At the ωB97X-D3(BJ) level, the reactant complex of the gas-phase protolysis Pt(CH3)2CpCl + HCl → Pt(CH3)CpCl2 + CH4 (S = 0) shows a H-C distance (bond that the reaction forms) of 3.24 Å and a H-C Mayer bond order (bond that the reaction forms) of 0.00.

At the ωB97X-D3(BJ) level, the transition state of the gas-phase protolysis Ti(CH3)2Cp2 + CH3OH → Ti(CH3O)(CH3)Cp2 + CH4 (singlet path) shows a H-C distance (forming bond) of 1.44 Å and a H-C Mayer bond order (forming bond) of 0.43.